DFT results

Formula & Symmetry & Theory & Atomic volume [A^3/atom] \\
\hline
MgCd5Pt4Au2 & I4/mmm & r2SCAN+SOC & 17.3 \\